Compound  Symmetry  System  Method  Result
Co$_{3}$Ni$_{2}$PdCu$_{4}$  P4/mmm, No. 123  bands: pbesol  PBEsol+Gutzwiller  mass enhancement by the Gutzwiller approximation 1.27; electronic heat capacity coefficient γ by the Gutzwiller approximation, per formula unit 28.6 mJ/(mol K²); root-mean-square local moment along one axis by the Gutzwiller approximation, on the most magnetic site 1.71 μB
Ti$_{8}$Co$_{2}$CuC$_{8}$  I4/mmm, No. 139  bands: pbesol  PBEsol+Gutzwiller  mass enhancement by the Gutzwiller approximation 1.19; electronic heat capacity coefficient γ by the Gutzwiller approximation, per formula unit 24.9 mJ/(mol K²); root-mean-square local moment along one axis by the Gutzwiller approximation, on the most magnetic site 1.46 μB
Ti$_{4}$Mn$_{5}$Al  P4/m, No. 83  -  r2SCAN+Gutzwiller  mass enhancement by the Gutzwiller approximation 1.18; root-mean-square local moment along one axis by the Gutzwiller approximation, on the most magnetic site 1.82 μB